With a learned potential, we obtain for Ti3Ru6AlSi2 (Immm, no. 71) (pair: Al Si) a lowest two-atom swap energy from a machine-learned potential (MLIP-relaxed cells, no DFT relaxation) of 0.03 eV and an E(lowest other ordering) − E(crystal) from an ML potential (ML-relaxed cells without DFT relaxation, smallest cells only unless clearly negative in another) of 2 meV per atom.